Computed values

With GFN1-xTB (tight binding), we obtain for zincblende silicon carbide (-2% uniaxial strain parallel to [110]) an energy relative to the unstrained cell of 5.071 meV/atom and a uniaxial stress, positive in tension of -7.246 GPa.